{"formula": "B4NPAs2", "sg": "P-4m2", "xc": "DFT (PBEsol)", "extinction coefficient at 193 nm": 3.224}
{"formula": "AgTaO3", "sg": "C2/m", "xc": "DFT (PBEsol)", "remark": "doubtful: two programs disagree under PBEsol", "extinction coefficient at 193 nm": 1.161}
{"formula": "Mg2Cd2S3Se", "sg": "R3m", "xc": "DFT (PBEsol)", "extinction coefficient at 193 nm": 1.650}
{"formula": "InGaB2N4", "sg": "P3m1", "xc": "DFT (PBEsol)", "extinction coefficient at 193 nm": 0.911}
{"formula": "NaCuC2", "sg": "P4/mmm", "xc": "DFT (PBEsol)", "extinction coefficient at 193 nm": 0.592}
{"formula": "cubic perovskite KNbO3", "case": "[001] axis strained by +3%, remaining dimensions unchanged", "xc": "r2SCAN meta-GGA", "remark": "doubtful: two programs disagree under PBEsol", "extinction coefficient at 193 nm": 0.575}
{"formula": "Ba3As2S8", "sg": "P-3m1", "xc": "HLE16", "extinction coefficient at 193 nm": 1.894, "long-wavelength refractive index (mean over directions)": 2.071}
{"formula": "Li9NSe3", "sg": "Pm-3m", "xc": "HLE16", "extinction coefficient at 193 nm": 1.702, "long-wavelength refractive index (mean over directions)": 2.009, "birefringence (extraordinary less ordinary index)": 0.000}
{"formula": "HgZnSSe", "sg": "P63mc", "xc": "DFT (PBEsol)", "extinction coefficient at 193 nm": 1.704}
{"formula": "Rb2TeO2F4", "sg": "I4/m", "case": "-2.25% uniaxial strain along [100]", "xc": "DFT (PBEsol)", "remark": "doubtful: two programs disagree under PBEsol", "extinction coefficient at 193 nm": 0.165}
{"formula": "LiZrPtGa", "sg": "F-43m", "xc": "DFT (PBEsol)", "extinction coefficient at 193 nm": 2.762, "long-wavelength refractive index (mean over directions)": 4.196, "birefringence (extraordinary less ordinary index)": 0.000}
{"formula": "NaAs4N3O6", "sg": "P6/mmm", "xc": "rev-vdW-DF2", "extinction coefficient at 193 nm": 1.494}
{"formula": "FrLiHgSe2", "sg": "I-4m2", "xc": "DFT (PBEsol)", "extinction coefficient at 193 nm": 2.038}
{"formula": "GaB3NPAs2", "sg": "Cm", "xc": "DFT (PBEsol)", "extinction coefficient at 193 nm": 3.158}
{"formula": "Cu2HgSiSSe3", "sg": "Cm", "xc": "DFT (PBEsol)", "extinction coefficient at 193 nm": 1.884}
{"formula": "MgVO3", "sg": "Cmcm", "case": "(010) plane strained biaxially by -3%", "xc": "r2SCAN meta-GGA", "remark": "doubtful: two programs disagree under PBEsol", "extinction coefficient at 193 nm": 1.017}
{"formula": "Sr3PbTi2O9", "sg": "P-3m1", "xc": "DFT (PBEsol)", "extinction coefficient at 193 nm": 1.058}
{"formula": "NaK3ZrSe2S2", "sg": "Cmm2", "xc": "DFT (PBEsol)", "extinction coefficient at 193 nm": 0.731}
{"formula": "CdTiO3", "sg": "Pnma", "xc": "DFT (PBEsol)", "remark": "doubtful: two programs disagree under PBEsol", "extinction coefficient at 193 nm": 1.240}
{"formula": "CsAgCdSe2", "sg": "I-4m2", "xc": "DFT (PBEsol)", "extinction coefficient at 193 nm": 2.176}
{"formula": "RbAlS2", "sg": "Immm", "xc": "DFT (PBEsol)", "extinction coefficient at 193 nm": 1.475}
{"formula": "Ga5N3As2", "sg": "I4/mmm", "xc": "r2SCAN meta-GGA", "remark": "doubtful", "extinction coefficient at 193 nm": 2.282}
{"formula": "CaGeSe2", "sg": "Fd-3m", "xc": "DFT (PBEsol)", "extinction coefficient at 193 nm": 1.994}
{"formula": "NaHSe", "sg": "C2/m", "xc": "rev-vdW-DF2", "remark": "doubtful", "extinction coefficient at 193 nm": 1.055}